Computed values

| Compound | Theory | Remark | Energy relative to the C2221 phase [meV per atom] |
|---|---|---|---|
| low quartz (silica) | RPBE | doubtful: it includes the strain energy of another functional's geometry | 16.68 |
| tetragonal rutile tin dioxide | PBE | - | -348.0 |